Simulation summary

An O atom (bonded to 2 In and 1 Zn at 1.91 to 2.07 Å) in melt-quenched amorphous InGaZnO4 (quench rate 270 K/ps) (quenched sample no. 2, free of defects) was studied in HSE06 on r²SCAN geometries (remark: such values missed their lab check; a learned potential made the glass), where its ¹⁷O quadrupole coupling C_Q (eQV_zz/h) equals 4.88 MHz.